| formula | space group | system | theory | result |
|---|---|---|---|---|
| titanium platinum silicide Ti2PtSi2 | C2/m | - | r²SCAN | unscreened free-electron (Drude) plasma energy 2.50 eV; minimum unscreened plasma energy over polarizations 2.31 eV; lowest-energy plasmon 19.12 eV; solar absorptance αs (opaque) 45 %; daylight transmittance of a 10 nm film 24 %; width of the hyperbolic frequency range 0.00 eV |
| barium tin phosphide Ba3Sn2P4 | C2/c | - | r2SCAN+rVV10 | electron occupation of the 5p subshell per barium atom 6.0; band center ε_5p − E_VBM of occupied Ba states -13.32 eV; electron occupation of the 5s subshell per tin atom 1.3; band center ε_5s − E_VBM of occupied Sn states -8.19 eV; electron occupation of the 5p subshell per tin atom 2.5; electron occupation of the 3p subshell per phosphorus atom 4.4 |
| EuRuGa | P4/nmm | 151Eu Mössbauer spectrum | r²SCAN | Eu isomer shift relative to EuF3 -5.1 mm/s; Eu quadrupole interaction eQV_zz -0.68 mm/s; Eu-site Vzz -0.54 ×10²¹ V/m²; η of the EFG at Eu 0.00 |
| SrAg6Zn6 | Immm | - | r²SCAN | DOS at EF 0.32 per eV per atom |